Simulation summary

am-SiO2 with a surface OH concentration of 4.1 per nm², O atom (in C4H11O3Si; bonded to C and Si) of the adsorbed product of the step O-Si(OEt)3* + H2O → O-Si(OH)(OEt)2* + EtOH (earlier: Si(OEt)4 binds at O-H and loses OEt as EtOH), 0.69 nm⁻² coverage
functional: r²SCAN+rVV10
remark: one small patch, and a learned potential made the glass; the surface is metastable, as it has a lower form; the product may have lower forms
bond length O-C: 1.43 Å
bond length O-Si: 1.61 Å
height above the adsorbate-free surface's top heavy atom: 2.0 Å

pristine Mo(110), O atom (bonded to C and Si, and to Mo of the surface) of intact adsorbed SiMe3(OMe), 0.89 nm⁻² coverage
functional: r²SCAN+rVV10
bond length O-C: 1.44 Å
bond length O-Si: 1.71 Å
bond length O-Mo (to the surface): 2.32 Å
height above the adsorbate-free surface's top heavy atom: 2.4 Å

Ru(0001) slab with an ordered (2×2) overlayer of O adatoms in threefold hcp positions (¼ monolayer), O atom (bonded to C, and to 2 Ru of the surface) of intact adsorbed butanal, 0.99 nm⁻² coverage
functional: r²SCAN+rVV10
bond length O-C: 1.40 Å
shortest bond length O-Ru (to the surface): 2.13 Å
longest bond length O-Ru (to the surface): 2.14 Å
height above the adsorbate-free surface's top heavy atom: 0.6 Å

hydroxylated (-111) surface of monoclinic HfO2 with 2.3 terminal and 2.3 bridging OH groups per nm², O atom (bonded to C; accepting an H bond from O; one of 2 alike) of intact adsorbed Mo(CO)6, 0.76 nm⁻² coverage
functional: r²SCAN+rVV10
remark: a bond of the surface opens
bond length O-C: 1.15 Å
hydrogen-bond length from H to its acceptor (accepted from O): 2.09 Å
height above the adsorbate-free surface's top heavy atom: 2.3 Å

amorphous Si3N4 with 4.3 NH2 and 4.3 NH per nm², O atom (in C9H10O2Ru; bonded to C) of reacted RuCpEt(CO)2 (inserted into a surface Si-N bond), coverage 0.86 per nm²
functional: r²SCAN+rVV10
remark: one small patch, and a learned potential made the glass; the surface is metastable, as it has a lower form; other products may be lower
bond length O-C: 1.17 Å
height above the adsorbate-free surface's top heavy atom: 1.0 Å